We ran r2SCAN+rVV10 on the band of the O-H stretch of OH bonded to Hf (the 2nd highest in wavenumber of 3 such; one mode per cell) at the reacting site before the step Hf-O-H* + InMe3 → Hf-O-InMe2* + CH4 (earlier: HfCl4 binds at O-H and loses Cl as HCl, then H2O replaces the grafted group's Cl with OH, releasing HCl (three times)) on α-cristobalite SiO2(101) with 4.9 single silanols per nm² (1.6 nm² cell) (remark: not checked against measurements) and found that its infrared intensity (per cell, field normal to the surface) is 0.3 km/mol.